crystal; case; functional; remark; result
diamond-structure Si (Fd-3m) in which In replaces 0.781% of the atoms (N_In = 3.9×10²⁰ cm⁻³); regularly spaced neutral dopants, constrained to the pristine r2SCAN cell, no SO coupling; LAK on r2SCAN geometries; the same calculation in HSE06 missed its lab check; "Drude effective mass for an equal density of holes in the rigid bands of the undoped host 0.360 m₀; ħω_p (unscreened, undoped host in the RBA, equal hole density) 1.22 eV"
2H-MoS2 (P63/mmc) with V on 3.12% of the Mo sites (5.8×10²⁰ cm⁻³); bulk layered crystal, periodic array of neutral dopants, at the undoped r2SCAN+rVV10 lattice, no spin-orbit coupling; r2SCAN on r2SCAN+rVV10 geometries; the same calculation in HSE06 missed its lab check; "Drude effective mass for an equal density of holes in the rigid bands of the undoped host 0.845 m₀; ħω_p (unscreened, undoped host in the RBA, equal hole density) 0.970 eV"
BP (F-43m) with Be on 6.25% of the B sites (2.7×10²¹ cm⁻³); periodic array of neutral dopants, at the undoped r2SCAN lattice, no spin-orbit coupling; TASK on r2SCAN geometries; the same calculation in HSE06 missed its lab check; "Drude effective mass for an equal density of holes in the rigid bands of the undoped host 0.403 m₀; ħω_p (unscreened, undoped host in the RBA, equal hole density) 3.03 eV"
α-Ga2O3 (R-3c) with Hf on 3.12% of the Ga sites (1.3×10²¹ cm⁻³); periodic array of neutral dopants, at the undoped r2SCAN lattice, no spin-orbit coupling; TASK on r2SCAN geometries; the same calculation in HSE06 missed its lab check; "optical effective mass m*_opt from rigidly filling the undoped host's conduction band with as many electrons 0.447 m₀; unscreened intraband plasma energy ħω_p of the dopant-free host with the Fermi level rigidly shifted to the same electron density 2.00 eV"
2H-WSe2:Zr (P63/mmc, [Zr] = 6.7×10²⁰ cm⁻³, 4.17% of W sites); layered bulk, neutral dopants in a periodic supercell, undoped r2SCAN+rVV10 lattice parameters, without SOC; LAK on r2SCAN+rVV10 geometries; "the same calculation in HSE06 missed its lab check; the sampled k-points may miss some valleys"; "optical mass of the pristine host at the same hole density with compensating jellium 0.842 m₀; unscreened free-carrier plasma energy of the dopant-free host under p-type jellium doping to the same carrier concentration 1.48 eV"
AlSb (F-43m) with Zn on 6.25% of the Al sites (1.1×10²¹ cm⁻³); periodic array of neutral dopants, at the undoped r2SCAN+rVV10 lattice, no spin-orbit coupling; LAK on r2SCAN geometries; the same calculation in HSE06 missed its lab check; "Drude effective mass for an equal density of holes in the rigid bands of the undoped host 0.446 m₀; ħω_p (unscreened, undoped host in the RBA, equal hole density) 1.82 eV"
InAlP2 (P-4m2) with 3.12% C substitution for P (6.8×10²⁰ cm⁻³); long-range-ordered alloy, regularly spaced neutral dopants, constrained to the pristine r2SCAN cell, no SO coupling; HSE06 on r2SCAN geometries; this method missed its lab check; "Drude effective mass for an equal density of holes in the rigid bands of the undoped host 0.637 m₀; ħω_p (unscreened, undoped host in the RBA, equal hole density) 1.21 eV"
α-Ga2O3 (R-3c) with Ti/(Ti+Ga) = 3.12% (1.3×10²¹ cm⁻³); q = 0 dopants in a periodic supercell, undoped-host r2SCAN lattice parameters, 1 site symmetry, scalar-relativistic; r2SCAN; "the same calculation in HSE06 missed its lab check; another form is close in energy, and other methods may prefer it; dopant states pin the Fermi level, so the carrier count is an estimate"; "optical effective mass m*_opt from rigidly filling the undoped host's conduction band with as many electrons 0.271 m₀; unscreened intraband plasma energy ħω_p of the dopant-free host with the Fermi level rigidly shifted to the same electron density 0.445 eV"
2H-MoSe2:Re (P63/mmc, [Re] = 6.7×10²⁰ cm⁻³, 4.17% of Mo sites); layered bulk, neutral dopants in a periodic supercell, undoped r2SCAN+rVV10 lattice parameters, without SOC; r2SCAN on r2SCAN+rVV10 geometries; "the same calculation in HSE06 missed its lab check; the sampled k-points may miss some valleys"; "conductivity effective mass of the undoped host with an equal electron concentration in jellium 0.673 m₀; unscreened plasma frequency of the undoped host with the same number of electrons in a jellium background 1.17 eV"
GaAlAs2 (P-4m2) with Si on 3.12% of the Al sites (3.4×10²⁰ cm⁻³); ordered alloy, periodic array of neutral dopants, at the undoped r2SCAN lattice, no spin-orbit coupling; TASK on r2SCAN geometries; the same calculation in HSE06 missed its lab check; "optical effective mass m*_opt from rigidly filling the undoped host's conduction band with as many electrons 0.281 m₀; unscreened intraband plasma energy ħω_p of the dopant-free host with the Fermi level rigidly shifted to the same electron density 1.30 eV"